hydroxylated monoclinic HfO2(-111) surface (2.3 terminal OH/nm², 2.3 bridging OH/nm²), Hf atom (in Br3Hf; bonded to 3 Br, and to 3 O of the surface) of the adsorbed product of the step O-H* + HfBr4 → O-HfBr3* + HBr, adsorbed at an areal density of 0.76/nm² / r²SCAN ΔSCF on r²SCAN+rVV10 geometries (remark: its lab check passed, but had no case like this; its calibration, in a metal, may not carry over; the product may have lower forms; less sure for a transition metal in a compound) / Hf 4f7/2 XPS binding energy referred to the vacuum level of the surface before adsorption and calibrated to a single measured peak: 21.84 eV